{"formula": "cubic antiperovskite Ca3GeO", "case": "temperature: 300, doping: 18", "xc": "a constant relaxation time in r2SCAN with spin-orbit coupling", "S (CRTA, n_e = 10¹⁸ cm⁻³, T = 300 K) [μV/K]": -316, "constant-τ Seebeck coefficient α (p-type, carrier concentration 10¹⁸/cm³, 300 K) [μV/K]": 282}